Computed values

We ran RPBE on the L12 Al3Sc(111) / 7 atomic planes of N-terminated rock-salt TaN(111) / L12 Al3Sc(111) junction (listed from the bottom up, matched at 4:13:4 surface cells, strained by up to 2.1%, each crystal's close-packed rows turned from the last one's by 14° then 14°, the two leads aligned) (remark: the same calculation in r2SCAN missed its lab check; an idealized interface) and found that its W_adh of the upper Al3Sc on TaN is 1.09 J/m^2.